Crystal  Symmetry  System  Theory  Work function φ [eV]
HfIrSn intermetallic  #216  (1 1 0) surface, 11.1 Å thick layer  vdW-DF-cx  4.27
barium cobalt nitride (BaCo2N2)  #140  (1 0 1) surface, 7.5 Å thick layer  HISS+SOC  3.31
Y3Te2Se  I4/mmm  (110) surface, 8.9 Å film  HISS  2.51
Sr2Ca4La intermetallic  #156  (11-20) surface, 5.8 Å thick layer  WC  1.34
Pd5Cu4 intermetallic  #139  (1 1 0) surface, 11.4 Å thick layer  PBEsol  5.10
manganese sulfide (MnS2)  -  sheet  LDA  6.09
Hf2Ga5 intermetallic  #127  (1 0 0) surface, 14.0 Å thick layer  r2SCAN  3.99
Nb6Mo5Ru intermetallic  #71  (0 0 1) surface, 13.5 Å thick layer  r2SCAN  4.50
Sc3Rh2Ag intermetallic  #123  (1 1 0) surface, 6.8 Å thick layer  r²SCAN+D3(BJ)-ATM  3.82
Ni5GaSe2  -  sheet  r2SCAN  4.88
titanium telluride (TiTe4)  -  (110) film, approximately 14 Å thick, with S on the outermost Te sites  r2SCAN  4.81
Ba4SbBiO(1 0 0)  #107  7.8 Å thick layer  r2SCAN  2.67